Calculated properties

1. TiZr2N3 [P-3m1], point defect V_N^× (next to 6 Zr), 24-atom cell, chemical potentials of the pure elements: optB88-vdW (remark: doubtful: it includes the strain energy of another functional's geometry) E_f 3.76 eV
2. zinc-blende AlAs [F-43m], point defect V_Al^×, 32-atom host supercell, Al-rich regime: PBE+D3(BJ) (remark: doubtful: it includes the strain energy of another functional's geometry) E_f 4.28 eV
3. TiHfCN [R3m], point defect O_i^×, 28-atom cell, chemical potentials of the pure elements: PBEsol E_f 0.68 eV
4. Sn3SiO8 [Cmmm], point defect V_O^× (next to 3 Sn), 24-atom cell, chemical potentials of the pure elements: PBEsol E_f 4.08 eV
5. CuAu-ordered InGaSb2 [P-4m2], point defect V_Ga^×, 32-atom cell, chemical potentials of the pure elements: r2SCAN+D4 (remark: doubtful: it includes the strain energy of another functional's geometry) E_f 2.88 eV
6. HfZr2S6 [P-3m1], point defect O_i^×, 36-atom cell, chemical potentials of the pure elements: r2SCAN+D3(BJ) E_f -1.15 eV
7. RbLiCu2Te2 [P-3m1], neutral Cu vacancy, 24-atom cell, from the pure elements: PET-OMat-S+D3(BJ) (machine-learned potential) E_f -0.22 eV
8. β-GaAlO3, point defect Al_Ga^×, 30-atom cell, chemical potentials of the pure elements: SevenNet-l3i5 (machine-learned potential) E_f -2.91 eV